DFT (r2SCAN) run on hafnon (hafnium orthosilicate), P_Si-v_O, in its lowest form at each charge (remark: not checked against measurements) finished: lowest principal value of the force dipole tensor at defect charge q = -1, Fermi level at the top of the valence band (positive when it dilates the crystal) = 1.0 eV, elastic dipole P_mid (intermediate eigenvalue, positive for outward expansion of the crystal), charge -1, E_F = VBM = 1.5 eV, highest elastic dipole principal value for the defect with charge -1, Fermi level at the top of the valence band (expansion positive) = 4.3 eV
DD-r2SCAN run on rutile GeO2 (space group P42/mnm), W on Ge's site, in its lowest form at each charge (remark: the supercell may bias an open shell's anisotropy; not checked against measurements) finished: lowest principal value of the force dipole tensor at defect charge q = +1, Fermi level at the top of the valence band (positive when it dilates the crystal) = 7.8 eV, elastic dipole P_mid (intermediate eigenvalue, positive for outward expansion of the crystal), charge +1, E_F = VBM = 9.2 eV, highest elastic dipole principal value for the defect with charge +1, Fermi level at the top of the valence band (expansion positive) = 17.9 eV
DD-r2SCAN run on monoclinic zirconium oxide (space group P2_1/c), C_O-F_O, in its lowest form at each charge (remark: not checked against measurements) finished: lowest principal value of the force dipole tensor at defect charge q = -1, Fermi level at the top of the valence band (positive when it dilates the crystal) = 6.1 eV, elastic dipole P_mid (intermediate eigenvalue, positive for outward expansion of the crystal), charge -1, E_F = VBM = 7.4 eV, highest elastic dipole principal value for the defect with charge -1, Fermi level at the top of the valence band (expansion positive) = 13.9 eV
DFT (r2SCAN) run on 3C-SiC (space group F-43m), Cu on Si's site, in its lowest form at each charge (remark: the spin is unsure; not checked against measurements) finished: lowest principal value of the force dipole tensor at defect charge q = +1, Fermi level at the top of the valence band (positive when it dilates the crystal) = -1.0 eV, elastic dipole P_mid (intermediate eigenvalue, positive for outward expansion of the crystal), charge +1, E_F = VBM = 6.2 eV, highest elastic dipole principal value for the defect with charge +1, Fermi level at the top of the valence band (expansion positive) = 6.2 eV
DFT (r2SCAN) run on silicon-I, point defect Cl_Si, in its lowest form at each charge finished: lowest principal elastic dipole moment at charge 0 (positive sign: defect expands the lattice) = 5.5 eV, intermediate eigenvalue of the elastic dipole tensor in charge state 0 (positive for lattice expansion) = 5.9 eV, elastic dipole tensor, max. principal value (q = 0, > 0 for expansion) = 10.0 eV
hybrid DFT (HSE06) run on wurtzite GaN (space group P63mc), As on N's site next to B on Ga's site, in its lowest form at each charge (remark: not checked against measurements) finished: lowest principal value of the force dipole tensor at defect charge q = +1, Fermi level at the top of the valence band (positive when it dilates the crystal) = 4.5 eV, elastic dipole P_mid (intermediate eigenvalue, positive for outward expansion of the crystal), charge +1, E_F = VBM = 5.6 eV, highest elastic dipole principal value for the defect with charge +1, Fermi level at the top of the valence band (expansion positive) = 8.5 eV
hybrid DFT (HSE06) run on bixbyite indium sesquioxide (space group Ia-3), Si_In-O_i, in its lowest form at each charge (remark: not checked against measurements) finished: lowest principal value of the force dipole tensor at defect charge q = +1, Fermi level at the top of the valence band (positive when it dilates the crystal) = -7.8 eV, elastic dipole P_mid (intermediate eigenvalue, positive for outward expansion of the crystal), charge +1, E_F = VBM = -5.0 eV, highest elastic dipole principal value for the defect with charge +1, Fermi level at the top of the valence band (expansion positive) = 1.2 eV
hybrid DFT (HSE06) run on monoclinic hafnium dioxide (space group P2_1/c), N_O-v_O, in the lowest form on its migration path (remark: a rival form or path lies close; not checked against measurements) finished: lowest principal value of the force dipole tensor at defect charge q = -1, Fermi level at the top of the valence band (positive when it dilates the crystal) = -1.5 eV, elastic dipole P_mid (intermediate eigenvalue, positive for outward expansion of the crystal), charge -1, E_F = VBM = -1.1 eV, highest elastic dipole principal value for the defect with charge -1, Fermi level at the top of the valence band (expansion positive) = 4.5 eV
DFT (r2SCAN) run on cubic scandium(III) oxide, point defect Al_Sc, in its lowest form at each charge (remark: the supercell may bias an open shell's anisotropy; not checked against measurements) finished: lowest principal value of the force dipole tensor at defect charge q = -1, Fermi level at the top of the valence band (positive when it dilates the crystal) = -7.8 eV, elastic dipole P_mid (intermediate eigenvalue, positive for outward expansion of the crystal), charge -1, E_F = VBM = -6.1 eV, highest elastic dipole principal value for the defect with charge -1, Fermi level at the top of the valence band (expansion positive) = -4.9 eV
DFT (r2SCAN) run on wurtzite aluminum nitride, point defect W_i, in the lowest form on its migration path (remark: the supercell may bias an open shell's anisotropy; not checked against measurements) finished: lowest principal value of the force dipole tensor at defect charge q = +2, Fermi level at the top of the valence band (positive when it dilates the crystal) = 12.6 eV, elastic dipole P_mid (intermediate eigenvalue, positive for outward expansion of the crystal), charge +2, E_F = VBM = 22.7 eV, highest elastic dipole principal value for the defect with charge +2, Fermi level at the top of the valence band (expansion positive) = 28.6 eV
hybrid DFT (HSE06) run on α-aluminium oxide (space group R-3c), point defect N_O, in its lowest form at each charge (remark: the spin is unsure; not checked against measurements) finished: lowest principal value of the force dipole tensor at defect charge q = +1, Fermi level at the top of the valence band (positive when it dilates the crystal) = -0.5 eV, elastic dipole P_mid (intermediate eigenvalue, positive for outward expansion of the crystal), charge +1, E_F = VBM = 6.6 eV, highest elastic dipole principal value for the defect with charge +1, Fermi level at the top of the valence band (expansion positive) = 11.6 eV
DFT (r2SCAN) run on C (space group Fd-3m), F on C's site, in its lowest form at each charge finished: lowest principal elastic dipole moment at charge 0 (positive sign: defect expands the lattice) = 17.0 eV, intermediate eigenvalue of the elastic dipole tensor in charge state 0 (positive for lattice expansion) = 17.0 eV, elastic dipole tensor, max. principal value (q = 0, > 0 for expansion) = 25.4 eV
HSEsol run on α-quartz silicon dioxide, point defect Hg_Si, in its lowest form at each charge (remark: the supercell may bias an open shell's anisotropy; not checked against measurements) finished: lowest principal value of the force dipole tensor at defect charge q = -1, Fermi level at the top of the valence band (positive when it dilates the crystal) = 1.3 eV, elastic dipole P_mid (intermediate eigenvalue, positive for outward expansion of the crystal), charge -1, E_F = VBM = 2.3 eV, highest elastic dipole principal value for the defect with charge -1, Fermi level at the top of the valence band (expansion positive) = 9.4 eV
DFT (r2SCAN) run on C54 titanium disilicide (space group Fddd), point defect Ti_Si (remark: not checked against measurements) finished: lowest principal value of the force dipole tensor (positive when it dilates the crystal) = 1.1 eV, intermediate eigenvalue of the elastic dipole tensor (positive for lattice expansion) = 4.4 eV, P_1 (elastic dipole principal values ordered P_1 ≥ P_2 ≥ P_3, positive for dilatation of the crystal) = 12.8 eV
hybrid DFT (HSE06) run on cassiterite (stannic oxide), F_O-v_O, in its lowest form at each charge (remark: the pair may not be bound; not checked against measurements) finished: lowest principal value of the force dipole tensor at defect charge q = +3, Fermi level at the top of the valence band (positive when it dilates the crystal) = -13.1 eV, elastic dipole P_mid (intermediate eigenvalue, positive for outward expansion of the crystal), charge +3, E_F = VBM = 9.6 eV, highest elastic dipole principal value for the defect with charge +3, Fermi level at the top of the valence band (expansion positive) = 17.0 eV
DD-r2SCAN run on beta-Si3N4 (space group P63/m), B on Si's site next to a vacancy of N, in its lowest form at each charge (remark: not checked against measurements) finished: lowest principal value of the force dipole tensor at defect charge q = +2, Fermi level at the top of the valence band (positive when it dilates the crystal) = -16.0 eV, elastic dipole P_mid (intermediate eigenvalue, positive for outward expansion of the crystal), charge +2, E_F = VBM = 3.0 eV, highest elastic dipole principal value for the defect with charge +2, Fermi level at the top of the valence band (expansion positive) = 10.6 eV